First-principles data

amorphous HfO2, Pd on Hf's site by HSE (remark: this method missed its lab check; a learned potential made the glass) → standard deviation of the vertical -3 → -2 trap level above the valence band edge, taken over sites 0.52 eV, standard deviation of the vertical -4 → -3 trap level above the valence band edge, taken over sites 0.40 eV
a-In2O3, Ag interstitial by HSE (remark: this method missed its lab check; a learned potential made the glass; often inside a band) → standard deviation of the vertical +2 → +3 trap level above the valence band edge, taken over sites 0.14 eV, standard deviation of the vertical +2 → +1 trap level above the valence band edge, taken over sites 0.21 eV, standard deviation of the vertical +1 → +2 trap level above the valence band edge, taken over sites 0.23 eV
amorphous Si4O5N2, Cl on N's site by HSE (remark: this method missed its lab check in oxides; a learned potential made the glass; HSE06 spreads holes too much in silica) → standard deviation of the vertical -1 → 0 trap level above the valence band edge, taken over sites 1.14 eV
amorphous ZnSnO3, Mn on Sn's site by HSE (remark: this method missed its lab check; a learned potential made the glass; often inside a band) → standard deviation of the vertical 0 → -1 trap level above the valence band edge, taken over sites 0.28 eV
a-Hf2Si2N2O5, N vacancy by HSE (remark: this method missed its lab check in oxides; a learned potential made the glass; only 2 of 6 sites gave a value) → standard deviation of the vertical 0 → -1 trap level above the valence band edge, taken over sites 0.06 eV